At the LDA level, ScTaBi (I4/mmm) shows a N(E) within ~0.2 eV of EF of 0.693 states/eV per atom.